Simulation summary

r2SCAN+rVV10 gives the 1L-ZrNCl/vanadium diselenide interface an unrelaxed work of adhesion of 0.240 J/m², an interfacial separation d_int of 3.39 Å, a WF of the contact of 5.23 eV and a vacuum-level shift ΔE_vac upon sheet adsorption of -0.0928 eV.
r2SCAN+rVV10 gives the 1L-BiOCl/Cu₃Au(111) interface an unrelaxed work of adhesion of 0.400 J/m², an interfacial separation d_int of 2.83 Å, a WF of the contact of 4.92 eV and a vacuum-level shift ΔE_vac upon sheet adsorption of -0.436 eV.
r2SCAN+rVV10 predicts that the 1L-WS₂/niobium carbide (100) interface has an unrelaxed work of adhesion of 0.633 J/m², an interfacial separation d_int of 3.02 Å, a WF of the contact of 3.69 eV and a vacuum-level shift ΔE_vac upon sheet adsorption of 0.384 eV.
r2SCAN+rVV10 gives the 1L-Sb₂Te₃/PtTe interface an unrelaxed work of adhesion of 0.336 J/m², an interfacial separation d_int of 3.31 Å, a WF of the contact of 4.85 eV and a vacuum-level shift ΔE_vac upon sheet adsorption of -0.152 eV.
r2SCAN+rVV10 gives the 1L-α-In₂Se₃ (tetrahedral indium down)/Ti₂CCl₂ interface an unrelaxed work of adhesion of 0.220 J/m², an interfacial separation d_int of 3.45 Å, a WF of the contact of 4.64 eV and a vacuum-level shift ΔE_vac upon sheet adsorption of 1.41 eV.
r2SCAN+rVV10 predicts that the 1L-MoSSe (S side down)/nickel(111) interface has an unrelaxed work of adhesion of 1.47 J/m², an interfacial separation d_int of 2.03 Å, a WF of the contact of 4.99 eV and a vacuum-level shift ΔE_vac upon sheet adsorption of -0.675 eV.
r2SCAN+rVV10 gives the 1L-ZrSe₂/yttrium(0001) interface (remark: the sheet didn't stay whole) an unrelaxed work of adhesion of 2.29 J/m², an interfacial separation d_int of 2.22 Å, a WF of the contact of 3.36 eV and a vacuum-level shift ΔE_vac upon sheet adsorption of 1.64 eV.
r2SCAN+rVV10 gives the 1L-GaS/niobium carbide (100) interface an unrelaxed work of adhesion of 0.633 J/m², an interfacial separation d_int of 2.86 Å, a WF of the contact of 3.68 eV and a vacuum-level shift ΔE_vac upon sheet adsorption of 0.200 eV.
r2SCAN+rVV10 gives the 1L-PtSe₂/bismuth(0001) interface an unrelaxed work of adhesion of 0.319 J/m², an interfacial separation d_int of 3.11 Å, a WF of the contact of 3.98 eV and a vacuum-level shift ΔE_vac upon sheet adsorption of 0.536 eV.
r2SCAN+rVV10 predicts that monolayer HfS2 on Ti(10-11) (remark: the sheet didn't stay whole) has an unrelaxed work of adhesion of 3.49 J/m², an interfacial separation d_int of 1.54 Å, a WF of the contact of 4.14 eV and a vacuum-level shift ΔE_vac upon sheet adsorption of 0.917 eV.
r2SCAN+rVV10 predicts that the 1L-PbI₂/tantalum(100) interface (remark: the sheet didn't stay whole) has an unrelaxed work of adhesion of 2.20 J/m², an interfacial separation d_int of 2.47 Å, a WF of the contact of 3.95 eV and a vacuum-level shift ΔE_vac upon sheet adsorption of 0.696 eV.
r2SCAN+rVV10 predicts that the 1L-BiOBr/titanium nitride (100) interface has an unrelaxed work of adhesion of 0.556 J/m², an interfacial separation d_int of 3.07 Å, a WF of the contact of 2.81 eV and a vacuum-level shift ΔE_vac upon sheet adsorption of 1.30 eV.